Within PBE+D3(BJ), a neutral vacancy on the tellurium sublattice (site 2 of 6) in Bi5SbTe6 (P3m1, trigonal) (36-site supercell) is found to have an average outward relaxation of the first-neighbor shell around the defect of -0.185 angstrom and a greatest distance moved by any host atom of 0.198 angstrom.